Simulation summary

Compound; Symmetry; System; Method; Result
chalcopyrite cadmium germanium arsenide; -; +1.5% biaxial strain in the (001) plane; r2SCAN; "energy relative to the unstrained cell 2.645 meV/atom; mean in-plane stress, positive in tension 1.119 GPa"
monoclinic NbTi2HfN4; #10; +1.5% shear strain between [100] and [010]; PET-OMat-S (machine-learned potential); "energy relative to the unstrained cell 0.952 meV/atom; shear stress 1.965 GPa"
rhombohedral SnPbMg2Li4; #166; -3% uniaxial strain along [0001]; MACE-MPA-0 (machine-learned potential); "energy relative to the unstrained cell 4.296 meV/atom; uniaxial stress, positive in tension -2.534 GPa"
GeSc2Se2Te2; I-4m2; -2.4% biaxial strain in the (001) plane; PBE; "energy relative to the unstrained cell 14.26 meV/atom; mean in-plane stress, positive in tension -3.778 GPa"